DFT results

We ran r²SCAN on Ba2 Ca1 F8 [C2/m] and found that its average volume per atom is 16.4 Å³ per atom.
We ran r²SCAN on As2 Fe3 Ni1 [Pmc2_1] and found that its average volume per atom is 13.7 Å³ per atom.
We ran r²SCAN on Ge3 La2 Ni4 Zn1 [P-4m2] and found that its average volume per atom is 17.0 Å³ per atom.
We ran r2SCAN+U on NiAlCrO4 [P4122] and found that its average volume per atom is 9.7 Å³ per atom.
When Ag6 Sr1 Y5 [Cmmm] is calculated with r²SCAN, the average volume per atom is 24.6 Å³ per atom.
When Au1 Ba1 Ga1 Zn2 [Imm2] is calculated with r²SCAN, the average volume per atom is 22.4 Å³ per atom.
When Ag1 In1 Y1 Zn1 [F-43m] is calculated with r²SCAN, the average volume per atom is 20.4 Å³ per atom.
We ran r2SCAN+rVV10 on Bi1 Lu1 Te3 [R3m] and found that its average volume per atom is 33.6 Å³ per atom.
When Ni1 Si2 Y1 Zn1 [I-4m2] is calculated with r²SCAN, the average volume per atom is 15.7 Å³ per atom.
We ran r²SCAN on Au3 Pd1 [I4/mmm] and found that its average volume per atom is 16.8 Å³ per atom.
We ran r2SCAN+rVV10 on La6Sb5P [C2/m] and found that its average volume per atom is 33.6 Å³ per atom.
When As1 Br1 Ca1 Zn1 [R-3m] is calculated with r2SCAN+rVV10, the average volume per atom is 24.7 Å³ per atom.
When LiSrLa3MnO8 [Amm2] is calculated with r2SCAN+U, the average volume per atom is 13.1 Å³ per atom.
When As1 Ce1 Cl2 Cs2 S3 [Pnma] is calculated with r2SCAN+rVV10, the average volume per atom is 30.2 Å³ per atom.
We ran r²SCAN on Ce2Cu2Cd [C2/m] and found that its average volume per atom is 23.3 Å³ per atom.
When Au2 Ca1 Zn1 [Pnma] is calculated with r²SCAN, the average volume per atom is 20.2 Å³ per atom.
We ran r²SCAN on Ca2Ni4GeSb3 [P-4m2] and found that its average volume per atom is 18.7 Å³ per atom.
When Fr2S3 [Cmc21] is calculated with r2SCAN+rVV10, the average volume per atom is 35.1 Å³ per atom.
When Bi1 Pt7 Sb2 [I4/mmm] is calculated with r²SCAN, the average volume per atom is 18.7 Å³ per atom.
When C16H12F3N3O3S [P-1] is calculated with r2SCAN+rVV10, the average volume per atom is 9.8 Å³ per atom.
We ran r²SCAN on Rb6Au3O [R-3] and found that its average volume per atom is 42.0 Å³ per atom.
When Ga1 La3 Se2 [Immm] is calculated with r2SCAN+rVV10, the average volume per atom is 29.2 Å³ per atom.
When Li7 O16 W5 [P1] is calculated with r2SCAN+U, the average volume per atom is 10.5 Å³ per atom.
We ran r2SCAN+U on Sr2BiNiO6 [P21/c] and found that its average volume per atom is 13.0 Å³ per atom.